La6InGa (P-6m2) by HLE17 → theoretical band gap 0.00 eV